Calculated properties

crystal	symmetry	system	theory	remark	result
cubic intermetallic TiVMoCo	F-43m, No. 216	(110)-oriented surface, 6.3-Å-thick slab	PBEsol	-	near-Fermi-level density of states (DOS, window half-width ≈ 0.2 eV) 1.130 states/eV per atom
AlHfNbO6	P42nm	N substituting for O (site 1 of 3), 4.17% N	r2SCAN	-	net spin magnetic moment per cell 1 Bohr magnetons; maximum site-projected spin moment 0.687 Bohr magnetons
orthorhombic Cu<sub>2</sub>AsSe<sub>2</sub>S	Cmc2<sub>1</sub>, No. 36	-	PBEsol	-	softest optical mode frequency at q = 0 (negative if unstable) 53.69 1/cm
orthorhombic BiSc<sub>8</sub>Sb<sub>3</sub>S<sub>4</sub>	Fmm2, No. 42	-	PBEsol	-	volume 21.2 Å3/atom
Cs3K2AuAs2	R-3m	-	r2SCAN	-	calculated widest DOS gap near the Fermi level E<sub>F</sub> 1.389 eV; calculated energy gap between occupied and unoccupied states 1.389 eV
ZrTaC2	Pmmn	(010) surface, 6.8 Å film	BLYP	doubtful: it includes the strain energy of another functional's geometry	surface energy per unit area 1.03 J/m²
rhombohedral Zn<sub>2</sub>In<sub>3</sub>MnS<sub>8</sub> (zinc indium manganese sulfide)	R-3m, No. 166	-	OFR2	-	near-Fermi-level density of states (DOS, window half-width ≈ 0.4 eV) 0.145 states/eV per atom; spin polarization near E<sub>F</sub> 99.32 %; maximum site-projected spin moment 3.823 Bohr magnetons
hexagonal intermetallic CeNi<sub>2</sub>Al<sub>3</sub>	P6/mmm, No. 191	Ce<sub>Ni</sub> (q = 0) defect, relative to the pure elements, supercell of 36 atoms	SOGGA11	doubtful: it includes the strain energy of another functional's geometry	defect formation energy 3.34 eV